4H-silicon carbide, C-vacancy pair (C_Si–V_Si), 4H polytype, charge -2, spin 1, on the hexagonal site of Si and the quasi-cubic site of Si, about C1 symmetry, nucleus: Si with 4 C at 1.82 to 1.91 Å, 3.78 Å from the atom with the most spin by r²SCAN on HSE06 geometries -> Voronoi spin population of the atom 0.003 electrons
silicon, N-O pair (Nᵢ–Oᵢ), charge 0, spin 1/2, about Cs symmetry, nucleus: Si with 1 O at 1.64 Å, 1 N at 1.74 Å and 2 Si at 2.32 to 2.33 Å, 2.94 Å from the atom with the most spin by PBEsol on HSE06 geometries (remark: this charge is never the stable one) -> Voronoi spin population of the atom 0.012 electrons
monoclinic HfO2 (space group P21/c), interstitial Ta, charge -2, spin 1/2, about C1 symmetry, nucleus: Ta with 5 O at 2.12 to 2.22 Å and 3 Hf at 2.56 to 2.84 Å, part of the defect and with the most spin by PBEsol on HSE06 geometries (remark: this charge is never the stable one) -> Voronoi spin population of the atom 0.423 electrons